First-principles data

Within GGA-PBEsol, orthorhombic La₃CeCo₂Ni₂N₂ (space group Fmmm) is found to have an average distance between Ce and its 2 nearest neighbours of 2.433 Å.